Within DFT-PBE, ScMg2Ni [#63] is found to have an average volume per atom of 19.2 Å³/atom.

SbBO3 [#9] was studied in r2SCAN+D4, where its average volume per atom equals 13.4 Å³/atom.